Calculated properties

crystal	symmetry	system	functional	remark	result
Ga3AlO6	Cm	-	SevenNet-0+D3(BJ) (machine-learned potential)	-	average volume per atom 10 Å³/atom
Ru2Al9	P21/c	-	PBE	-	density of states within about 0.4 eV of the Fermi energy 0.377 states/eV per atom
CaMg14Nb	P-6m2	+1.6% biaxial strain parallel to (0001), zero out-of-plane strain	PBE	-	density of states within about 0.4 eV of the Fermi energy 0.618 states/eV per atom
Li6Se2ClI	P4/mmm	-	PBE	without LO-TO splitting	highest-frequency Γ mode without LO–TO splitting 543 cm^-1
WMo3S8	Imm2	+1.2% biaxial strain in the (010) plane	GFN1-xTB (tight binding)	doubtful: it relaxed to a cell whose proportions differ from the given one's by over 8%	calculated direct band gap 1.119 eV
NiAl6	R-3m	under biaxial strain of -1.2% in the (0001) plane	EAM (force field)	-	E_strain 2.016 meV atom⁻¹; mean biaxial stress (tension positive) -1.853 GPa
Co5Pt2Cu	P3m1	under biaxial strain of +1.5% in the (0001) plane	PBEsol	-	net spin moment 1.1 μB per atom
WHfS4	P-6m2	+1.6% biaxial strain in the (0001) plane, other dimensions held	rev-vdW-DF2	-	average nearest-neighbor distance ⟨d_NN⟩ 2.499 Å; shortest W–neighbor distance in the first coordination shell 2.469 Å; maximum distance from W to its first-shell neighbors 2.469 Å
Sc2GaN3	P-3m1	-	PBE	doubtful: it includes the strain energy of another functional's geometry	formation enthalpy -1.2 eV per atom
WMoCSi	Pmm2	-	PET-OMAD-S (machine-learned potential)	-	average volume per atom 13 Å³/atom
LuFeAl2O6	R32	-	r2SCAN	not the ground state	net spin moment 0.5 μB per atom
NbN	P63mc	-	PBE	-	density of states within about 0.2 eV of the Fermi energy 0.295 states/eV per atom; average Fermi velocity 3.216 10⁵ m/s; energy per atom referenced to form 1 in space group P63/mmc 197.4 meV atom⁻¹
In3Ga2N5	R3m	-	PBE	-	B_0 135 GPa
Lu2RhCoC2	Pmmm	+0.75% biaxial strain in the (100) plane	PBE	-	density of states within about 0.2 eV of the Fermi energy 0.559 states/eV per atom
PtBiSb	R3	under biaxial strain of -0.5% in the (0001) plane	PET-MAD-S 1.6 (machine-learned potential)	-	E_strain 0.619 meV atom⁻¹; mean biaxial stress (tension positive) -0.811 GPa
MgZnSe2	P3m1	-	PBE	-	Θ_D (elastic) 249.9 K
HfZrO4	P-4m2	-	HSEsol	-	calculated band gap 5.8 eV
TiO2	Pnma	[100]–[010] shear strain: +2.25%	Buckingham (force field)	doubtful: it relaxed to a cell whose proportions differ from the given one's by over 8%	E_strain 0.541 meV atom⁻¹; shearing stress (τ) 0.436 GPa
MgZnSnGeO6	R3	under 6 GPa	PBEsol	-	CBM effective mass 0.26 m_0
WMoS4	-	2D slab	PBE	-	conduction band minimum below the vacuum level 4.1 eV
GaAl2	C2/c	at 8 GPa	PBEsol	-	maximum distance from Al to its first-shell neighbors 2.814 Å; volumetric strain -8.420 %
Cd2Zn2S3Se	P3m1	-	PBEsol	-	B_0 64 GPa
LaLuO3	R-3c	under 16 GPa	mBJ	-	reciprocal of the direction-averaged inverse hole effective mass 1.443 m_0
Sn2GeTe3	P-3m1	-	PET-MAD-S 1.6 (machine-learned potential)	-	average volume per atom 31 Å³/atom
In5ScN6	Pmm2	-	LDA	doubtful: the gap is so narrow that the bands may be inverted	CBM effective mass 0.07 m_0
Zr4CN3	Pm-3m	under biaxial strain of -4.5% in the (001) plane	PBEsol	doubtful	E_strain 115.7 meV atom⁻¹
V4HgO10	C2/m	-	PBE+U	-	formation enthalpy -2.1 eV per atom
CrFeAl2Ge2	P-4m2	under biaxial strain of +3% in the (100) plane	PET-OMat-S (machine-learned potential)	-	average volume per atom 16 Å³/atom
Sc4In3N7	R-3m	R-3m order with 14% unlike pairs	PBE	-	CBM effective mass 0.37 m_0
VZr2TaSi4	Pmm2	-	MS2	-	density of states within about 0.2 eV of the Fermi energy 0.607 states/eV per atom
TaNb2P3	C2	-	BLYP	-	E − E(Cc ordering) -0.170 meV atom⁻¹
Zr3N2	R-3c	-1.5% biaxial strain parallel to (10-10), zero out-of-plane strain	SevenNet-l3i5 (machine-learned potential)	-	E_strain 9.043 meV atom⁻¹; mean biaxial stress (tension positive) -6.783 GPa